First-principles data

harmonic transition-state theory on optB88-vdW//rev-vdW-DF2 run on the reaction MoCp(CO)(NO)* → MoCp(NO)* + CO* on Mo(321) (remark: the same calculation in rev-vdW-DF2 missed its lab check on barriers; the barrier may be far too high, as the path may not begin at the reactant's lowest pose; only an estimate, as no saddle converged) finished: log₁₀ of the forward rate constant k_f (s⁻¹) at 200 °C = 7.4, log₁₀ of the forward rate constant k_f (s⁻¹) at 300 °C = 8.3, log₁₀ of the forward rate constant k_f (s⁻¹) at 400 °C = 8.9, log10 k_b (s⁻¹ per site, unit coverages) at 300 °C = 9.1
harmonic transition-state theory on RPBE//rev-vdW-DF2 run on CHC* → CH* + C* on N/Ru(0001) (N precoverage = 3.9 nm⁻²), 1.02 nm² cell (remark: the layer rearranges into a higher form than its reference, and a lower one may exist; the search may have missed a lower arrangement of the layer) finished: log₁₀ of the forward rate constant k_f (s⁻¹) at 200 °C = 0.2, log₁₀ of the forward rate constant k_f (s⁻¹) at 300 °C = 2.4, log₁₀ of the forward rate constant k_f (s⁻¹) at 400 °C = 4.0, log10 k_b (s⁻¹ per site, unit coverages) at 300 °C = 5.1
harmonic transition-state theory on r²SCAN+rVV10//rev-vdW-DF2 run on C2H6* → 2 CH3* on Ir(111) (remark: the same calculation in rev-vdW-DF2 missed its lab check on barriers; only an estimate, as no saddle converged) finished: log₁₀ of the forward rate constant k_f (s⁻¹) at 200 °C = -6.9, log₁₀ of the forward rate constant k_f (s⁻¹) at 300 °C = -3.9, log₁₀ of the forward rate constant k_f (s⁻¹) at 400 °C = -1.8, log10 k_b (s⁻¹ per site, unit coverages) at 300 °C = -4.9, reactive sticking coefficient at 300 °C (log10) = -15.0
harmonic transition-state theory on rev-vdW-DF2 run on reaction Rh(acac)(CO)2* → Rh(CO)2* + acac* on Rh(111) precovered with 5.1 H per nm², 1.57 nm² cell, acac: acetylacetonate (remark: this method missed its lab check on clean surfaces' barriers; DFT didn't follow the whole path; may be too fast, as any rise to the separated fragments isn't counted) finished: log₁₀ of the forward rate constant k_f (s⁻¹) at 200 °C = 2.7, log₁₀ of the forward rate constant k_f (s⁻¹) at 300 °C = 4.5, log₁₀ of the forward rate constant k_f (s⁻¹) at 400 °C = 5.9, base-10 logarithm of the reaction probability per incident gas molecule at 300 °C, if not blocked by the layer = 0.0